DFT results

Formula & Case & Theory & Remark & Shortest adsorbate-to-substrate Ti–Si bond distance [Å] & Longest intra-adsorbate Ti-Cl bond length [Å] \\
\hline
TiCl$_{2}$/C54-TiSi$_{2}$(111) (Si-terminated, Si precoverage 13.2 nm⁻²) & slab cell with a surface area of 1.36 nm² & rev-vdW-DF2 & the search may have missed a lower arrangement of the layer & 2.49 & 2.24 \\